Computed values

According to r2SCAN, AsMg₂MnN (space group P4/mmm, No. 123) has a theoretical density of 4.35 g/cc and a cohesive energy (E_coh) of 3.60 eV/atom.
According to r2SCAN, CsCl-type CaHg has a theoretical density of 7.55 g/cc, an energy above the lowest-energy combination of other phases of -74 meV per atom, a cohesive energy (E_coh) of 1.88 eV/atom and a density of states at the Fermi energy of 0.54 per eV per atom.
At the r2SCAN, of the electrons alone, at long wavelengths level, Al₂ILiSe₃ (space group Cm, No. 8) shows a refractive index anisotropy (Δn) of 0.126 and a RI of 2.149.
According to r2SCAN, La₂O₇Sc₂Sr (space group I4/mmm, No. 139) has a formation energy from the elements of -3.65 eV/atom.
According to r2SCAN, CrSi2-type HfSn₂ has a net magnetic moment μ of 0.00 μB per atom.
At the r2SCAN+U level, KLi3F4 (space group P4mm) (no spin) shows a V/N of 12.7 Å3/atom.
At the PBEsol with the coupling to phonons level, HfNZr (space group P3m1, No. 156) shows a linear specific heat coefficient of 12.55 mJ/(mol K²).
At the r2SCAN+D4 level, AsGa₃O₆ (space group P-3, No. 147) shows a static relative permittivity of 9.7.